We ran r²SCAN with HSE06 band edges on a molybdenum-for-tin substitution in tetragonal rutile SnO₂ (remark: further charges may be stable) and found that its E(+1/+2) - E_VBM is 1.43 eV and its E_CBM - E(+1/+2) is 1.41 eV.

We ran r²SCAN on a dilute carbon-for-germanium substitution in A15 Cr₃Ge and found that its solution energy at the solubility limit is 3.25 eV, its volume change ΔV is -4.4 Å³ per solute atom and its magnetic moment m of the solute is 0.1 μB.

When an oxygen vacancy in rhombohedral SrGa₂As₂O₇ (R32) is calculated with DD-RSH-CAM (remark: further charges may be stable; The perfect crystal gains by a distortion that a defect or a carrier set off in another calculation, so it is probably unstable at 0 K, and these numbers are for the undistorted form), the E(0/+2) - E_VBM is 2.22 eV and the E_CBM - E(0/+2) is 4.87 eV.

When a neutral sulfur vacancy in corundum-type In₂S₃ (sulfur-rich environment) is calculated with r²SCAN, the variation of the total magnetic moment is 0.0 μB.

When the (011) surface of NdNiC2 (Amm2) (ending in Nd over C) is calculated with r²SCAN, the E_vac − EF is 2.8 eV.

When the (001) facet of triclinic SrGa₂(P₂O₇)₂ (P1̄) (terminated by a half-occupied layer of Ga over O, from the bulk band edges) is calculated with r²SCAN, the electron affinity χ is 2.6 eV.

We ran r²SCAN on the (101) facet of tetragonal MgCuAs (P4/nmm) (terminated by Mg over Cu) and found that its E_vac − EF is 2.7 eV.

We ran r²SCAN on the (0001) surface of TaCr2 (P63/mmc) (ending in 3 Cr over Ta) and found that its E_vac − EF is 5.0 eV.

We ran r²SCAN with HSE06 band edges on a neodymium-for-calcium substitution in calcio-olivine (Ca₂SiO₄) (4c (0.22, 0.25, 0.49)) (remark: further charges may be stable) and found that its number of unpaired electrons outside 4f shells in charge state +1 is 0.00 and its number of unpaired electrons outside 4f shells in charge state 0 is 1.

When the (100) facet of monoclinic TlZnPO₄ (P2₁) (terminated by Tl over O) is calculated with r²SCAN, the surface energy per unit area is 0.5 J/m².

When Cl on O's site next to a vacancy of Zr in monoclinic ZrO2 (P21/c) is calculated with HSE06 (remark: Cl_O–v_Zr(+1) can rearrange into a lower defect; the host may rearrange around Cl_O–v_Zr(+1); Cl_O–v_Zr can rearrange into a lower defect; the host may rearrange around Cl_O(+3); the host may rearrange around v_Zr(0); v_Zr can rearrange into a lower defect), the E_bind (positive means attraction) for Fermi level at the host's own trapped hole's level is 1.24 eV.

When V_As-mediated S_As diffusion in GaAs (+2 charge state) is calculated with HSE06 (remark: The guest and the vacancy have formal charges of one sign, so they may repel, and be kept together only by the definition), the Em (3D) is 2.33 eV and the maximum E_saddle among steps that move the dopant is 1.85 eV.

When the (100) facet of cubic Pa₃Sb₄ (I4̄3d) (terminated by a half-occupied layer of Pa over 2 Sb) is calculated with r²SCAN+rVV10, the magnetization integrated within the sphere around each topmost Pa atom is 1.12 μB.

When a carbon-for-oxygen substitution in monoclinic Ag₂Ti₄O₉ (C2/m) (crystallographic site 4i, (x, y, z) = (0.48, 0, 0.14)) is calculated with r²SCAN with HSE06 band edges, the E(+2/+4) - E_VBM is 1.36 eV, the E_CBM - E(+2/+4) is 1.82 eV, the E(−2/−1) - E_VBM is 2.04 eV and the E_CBM - E(−2/−1) is 1.13 eV.

When a sulfur vacancy in sphalerite (ZnS) (in the growth environment that most promotes this defect) is calculated with r²SCAN with HSE06 band edges, the formation energy (charge +2, Fermi level at VBM) is -1.13 eV, the formation energy (charge +1, Fermi level at VBM) is 0.86 eV, the formation energy (charge 0, Fermi level at VBM) is 2.17 eV, the formation energy (charge -1, Fermi level at VBM) is 5.10 eV, the formation energy (charge -2, Fermi level at VBM) is 8.14 eV and the formation energy (charge -3, Fermi level at VBM) is 12.50 eV.

We ran r²SCAN+U+rVV10 on the (100) surface of Cs3TiCl6 (C2/c) (ending in half a plane of TiCl2 over Cl) and found that its outward displacement of the outermost Cl atoms relative to the slab centre is 0.31 Å and its outward displacement of the outermost Ti atoms relative to the slab centre is -0.61 Å.